At the RPBE ΔSCF on r2SCAN+rVV10 geometries level, a surface Ru atom (bonded to 9 Ru, and to Cl of the adsorbate; level with the adsorbate-free surface's top heavy atom; one of 6 alike) beside reacted Cl2 (split into 2 × Cl (on Ru)) on bare Ru(0001) (coverage 0.99 per nm²) (remark: other products may be lower) shows a binding energy of the Ru 3d5/2 photoemission line (zero at the Fermi level, calibrated using one measured line) of 279.71 eV and a Ru 3d5/2 binding energy shift relative to the substrate peak of -0.29 eV. According to PW6B95-D3(BJ)//ωB97X-D3(BJ), the gas-phase addition OsO4 + H2O → OsO3(OH)2 (remark: not checked against measurements) has a ΔH$_{rxn}$ at 298 K of 74.0 kJ mol⁻¹. At the ωB97M-V//ωB97X-D3(BJ) level, gaseous TiCl2(NMe2) (name: dichloro(dimethylamido)titanium) (remark: not checked against measurements) shows an adiabatic ionization potential of 7.77 eV, an EA_v of 0.79 eV, an adiabatic electron affinity (EA_a) of 1.25 eV and a vertical photodetachment energy of the anion of 1.61 eV. According to HSE06-D3(BJ)//r2SCAN+rVV10, bis(ethylcyclopentadienyl)ruthenium adsorbed on a full inhibitor layer of (dimethylamino)trimethylsilane (bound by SiMe3(NMe2) + H* → SiC3H9* + C2H7N; 3.4 per nm²) on amorphous InGaZnO4 with 6.9 OH per nm² (1.16 nm² cell) (remark: not checked against measurements; crowded by its periodic images; one patch of a glass that a learned potential made; the slab has a lower form) has a molecular adsorption energy, E(surface + molecule) − E(surface) − E(molecule) of -0.77 eV. According to r2SCAN, an interstitial H atom adjacent to Fe incorporated on the Ga sublattice in hexagonal gallium(III) nitride (charge +1, C3v symmetry, atom: the defect's H, with 1 N and 1 Fe as neighbours) has an Einstein wavenumber ν̃_E in the stiffest direction with the remaining atoms held fixed of 3338 cm⁻¹, an Einstein wavenumber along the intermediate principal axis (all other atoms fixed) of 752 cm⁻¹ and a single-atom vibrational frequency in the softest direction with all other atoms frozen of 739 cm⁻¹. According to rev-vdW-DF2, Ru(acac)3 adsorbed on bare Co(0001) (coverage 0.68 per nm², intact) (remark: the same calculation in r2SCAN+rVV10 missed its lab check) has an E$_{slab}$+ads − E$_{slab}$ − E$_{ads}$,free of -1.94 eV. According to RPBE//rev-vdW-DF2, the loss of one H atom from adsorbed CH$_3$N(CH$_2$)CH$_2$ to the Al/Ir-terminated IrAl(110) surface, leaving CH$_3$N(CH)CH$_2$* and H* (remark: not checked against measurements) has an energy change of the surface reaction, each species adsorbed on its own of -0.43 eV. According to r2SCAN+rVV10, the reaction O-H* + SiMe2(NMe2)2 → O-SiMe2(NMe2)* + HNMe2 (first ligand exchange) on hydroxylated α-Al$_2$O$_3$ substrate, (0001) face, bridging OH site density 15.3 nm⁻² (1.37 nm² slab cell) has a transition-state Bader charge of the reacting O atom of -1.61 e, a transition-state Bader charge of the reacting H atom of 0.52 e, a transition-state Bader charge of the reacting Si atom of 3.01 e and a transition-state Bader charge of the reacting N atom of -1.33 e. According to rev-vdW-DF2, the band of the O-H stretch of OH bonded to two In (one mode per cell) at the reacting site before the step O-H* + HfCl4 → O-HfCl3* + HCl on hydroxylated (111) facet of bixbyite-structured In$_2$O$_3$ with 3.4 bridged OH groups/nm² (lateral cell size 1.8 nm²) (remark: not checked against measurements) has an integrated IR absorption intensity per cell, polarised along the surface normal of 13 km/mol. At the transition-state theory on r2SCAN+rVV10 level, Mo(CO)6 adsorbed on a full inhibitor layer of 2,2,6,6-tetramethyl-3,5-heptanedione (enol) (bound by Hthd → C11H19O2* + ½ H2; 1.3 per nm²), less one molecule per cell, on clean W(110) (1.48 nm² supercell, gas pressure 10 Pa) (remark: not checked against measurements; the adsorbed molecule has taken so much charge that it has all but reacted; with estimated vibrations) shows a log10 of the equilibrium site occupancy (fraction of sites) by the intact molecule at 250 °C, neglecting reactions of 0.0. At the optB88-vdW//r2SCAN+rVV10 level, the reaction [C5H7O2]* + Hf(OiPr)4 → OiPr* + [C5H7O2]Hf(OiPr)3 (Hf(OiPr)4 = tetraisopropoxohafnium) at a full inhibitor layer of acetylacetone (enol) (bound by Hacac + NH2* → C5H7O2* + NH3; 3.4 per nm²), less one molecule per cell, on amorphous Si3N4 with 4.3 NH2 and 4.3 NH per nm² (1.16 nm² cell) (remark: not checked against measurements; crowded by its periodic images; its edge-sharing tetrahedra may be unusually reactive; one patch of a glass that a learned potential made; the slab has a lower form) shows a barrier height measured from the adsorbed state of 2.85 eV. At the HSE06 + Boltzmann transport with a constant mean free path level, L21 ScNi$_2$In (r2SCAN-relaxed structure) (remark: not checked against measurements) shows an orbital contribution to the transverse MR ratio (3-axis avg., B·λ = 100 T·nm) of 0.81 %, an orbital contribution to the transverse MR ratio (3-axis avg., B·λ = 1000 T·nm) of 25 %, a longitudinal orbital MR ratio [ρ(B) − ρ(0)]/ρ(0) at Bℓ = 100 T nm, three-axis mean of 0.27 % and a longitudinal orbital MR ratio [ρ(B) − ρ(0)]/ρ(0) at Bℓ = 1000 T nm, three-axis mean of 7.7 %. At the PBEsol level, monoclinic (P21/c) Hf0.5Zr0.5O2 with Lu on 12.5% of the cation sites and Nb on 12.5% of the cation sites (stress-free, one quasi-random Hf12Zr12Lu4Nb4O64 cell) (remark: not checked against measurements) shows a calculated VBM–CBM gap (counting any defect levels) of 2.82 eV. At the rev-vdW-DF2 level, MoCl$_3$ on β-Mo$_2$N(001) with both Mo and N atoms in the terminating layer (remark: some starts fell apart, so it may be short-lived) shows a ΔE$_{ZPE}$,ads of 0.03 eV, a net atoms-in-molecules (AIM) charge of the adsorbate of -1.03 e, a Δφ on adsorption at 1.08 nm² per adsorbate of 0.42 eV and a highest adsorbate normal-mode frequency (harmonic approximation) of 326 cm⁻¹. At the HSE06 level, an O vacancy adjacent to F incorporated on the O sublattice in m-hafnium dioxide (minimum-energy geometry along the jump path) (remark: the pair may not be bound; a rival form or path lies close; not checked against measurements) shows a lowest diagonal component of the elastic dipole tensor in its principal axes, for charge state +3 and a Fermi level at the valence band edge (positive if it swells the crystal) of -7.8 eV, a P$_2$ (principal elastic dipole components ordered P$_1$ ≤ P$_2$ ≤ P$_3$, positive = expansive), q = +3, E$_F$ = E$_{VBM}$ of 4.9 eV and a largest eigenvalue of the defect force-dipole tensor at charge +3, with the Fermi level at the valence band edge (positive when the defect expands the lattice) of 9.2 eV. According to r2SCAN+rVV10, a C atom (in C4H12NSi; bonded to 3 H and N; one of 2 alike) of the adsorbed product of the step O-H* + SiMe2(NMe2)2 → O-SiMe2(NMe2)* + HNMe2 on α-cristobalite SiO2(101) with 4.9 single silanols per nm² (coverage 0.61 per nm²) (remark: the product may have lower forms) has a shortest C–H bond of 1.09 Å, a length of the longest carbon–hydrogen bond of 1.10 Å, a length of the C–N bond of 1.47 Å and a vertical distance above the highest heavy atom of the adsorbate-free surface of 1.7 Å.